Computed values

I_S in cubic cadmium monosulfide (F4̄3m) was studied in r²SCAN, where its Bader charge on I for defect charge state q = +1 equals -0.43 e.